{"formula": "Cs2Fe(SO4)F2", "sg": "P21/m, no. 11", "xc": "r²SCAN+U", "ΔH_f [eV per atom]": -2.25}
{"formula": "Hf7Ge2O18", "sg": "P321, no. 150", "xc": "HSE06 hybrid DFT", "ΔH_f [eV per atom]": -3.14}
{"formula": "MnCrO3", "sg": "Pbcn", "xc": "r2SCAN meta-GGA", "ΔH_f [eV per atom]": -2.19}
{"formula": "CsIrO4", "sg": "I41/amd", "xc": "r2SCAN meta-GGA", "ΔH_f [eV per atom]": -0.89}
{"formula": "KAgV2O6", "sg": "C2/c", "xc": "r²SCAN+U", "ΔH_f [eV per atom]": -2.10}
{"formula": "Ta3Ni2SiB", "sg": "Fd-3m", "case": "no spin", "xc": "r2SCAN meta-GGA", "ΔH_f [eV per atom]": -0.54}
{"formula": "BaHgZn", "sg": "P63/mmc, no. 194", "case": "ISPIN = 1", "xc": "r2SCAN meta-GGA", "ΔH_f [eV per atom]": -0.41}
{"formula": "NiRh2Se4", "sg": "C2/m, no. 12", "xc": "r2SCAN meta-GGA", "ΔH_f [eV per atom]": -0.43}
{"formula": "sulvanite Cu3NbS4", "sg": "P-43m", "xc": "HSEsol", "ΔH_f [eV per atom]": -0.74}
{"formula": "Ti3W2O11Cl2", "sg": "P21, no. 4", "xc": "r2SCAN meta-GGA", "ΔH_f [eV per atom]": -2.64}
{"formula": "Sr3Mn2As2Te2", "sg": "R-3m, no. 166", "xc": "r2SCAN meta-GGA", "ΔH_f [eV per atom]": -1.38}
{"formula": "Ca3FeO5", "sg": "Immm", "xc": "r²SCAN+U", "ΔH_f [eV per atom]": -2.61}